Simulation summary

With RPBE, we obtain for F migration along a Σ3 [1-10](111) symmetric tilt boundary of bcc-Mo (remark: the same calculation in r2SCAN missed its lab check) a segregation energy from its most stable site in bulk Mo (negative if bound) of -2.07 eV.